Simulation summary

[r2SCAN meta-GGA] AgAl (space group P-6m2): field gradient Vzz (Al) = -0.91 ×10²¹ V/m², field gradient's asymmetry (Al) = 0.00, quadrupole coupling size (Al) = 3.23 MHz, highest NQR line (Al) = 0.969 MHz
[r2SCAN+rVV10] tetragonal AgCuInGaSe₄ (space group No. 82): shear modulus = 20.2 GPa, Young's modulus = 54.7 GPa, Poisson ratio = 0.36, density = 5.73 g/cm³, hydrostatic bulk modulus = 63.1 GPa, universal anisotropy index = 0.94
[r2SCAN+rVV10 shifted to the HSE06 gap] cubic Cs₂SeCl₆ (cesium hexachloroselenate) (space group No. 225): onset of direct absorption at 10 per μm = 3.56 eV, direct absorption at 589 nm = 0.00 per μm, efficiency of an ideal solar cell 0.5 μm thick by direct absorption = 1.2 %
[r2SCAN meta-GGA] monoclinic NaCrTiS₄ (space group No. 8): largest spin moment within a sphere = 2.69 μB